Within r2SCAN+rVV10 with HSE06 band edges, Amm2 BaTiO3(010) on P61 In2Se3(10-10) is found to have a valence offset (film less substrate) of -1.90 eV and a conduction offset (film less substrate) of -0.250 eV. I-42d ZnSnAs2(100) on C2/m Ga2O3(100), fit 2 was studied in r2SCAN+rVV10 with HSE06 band edges, where its valence offset (film less substrate) equals 3.35 eV and its conduction offset (film less substrate) equals -0.179 eV. Fm-3m Ag(110) on Pnma LaRhO3(100), fit 2 was studied in r2SCAN+rVV10, where its shortest distance across equals 2.14 Å and its interface dipole equals -0.110 eV. Within HSE06 + SOC, the junction between Al0.5625Ga0.4375P0.1875Sb0.8125 and InAs0.5625P0.0625Sb0.375, pseudomorphic on Al0.5625Ga0.4375Sb(001) (remark: a layer has next to no gap) is found to have an electron barrier from the first layer into the second of -0.973 eV, a hole barrier from the first layer into the second of -0.0715 eV and a calculated first layer's gap of 1.08 eV. Within r2SCAN+rVV10 with HSE06 band edges, the AlInN2(100) [wurtzite (11-20)]/SiS2(010) heterojunction is found to have a valence offset (film less substrate) of 1.37 eV and a conduction offset (film less substrate) of 0.00993 eV. Within r2SCAN+rVV10, the RbNdO2(10-14)/InGaP2(100) [zincblende (110)] interface, coincidence cell 2 is found to have a work of separation of 0.687 J/m², a shortest distance across of 2.14 Å and an interface dipole of -2.64 eV. Within r2SCAN+rVV10, the SrTiO3(100)/Y2MoO6(100) interface is found to have a work of separation of 1.41 J/m², a shortest distance across of 1.98 Å and an interface dipole of 0.128 eV. Within r2SCAN+rVV10 with HSE06 band edges, HfH2(112) on TiNb3O6(11-20) (remark: this method failed a lab check: a barrier's change between two metals on one substrate) is found to have an electron barrier of 0.464 eV and a hole barrier of 0.884 eV.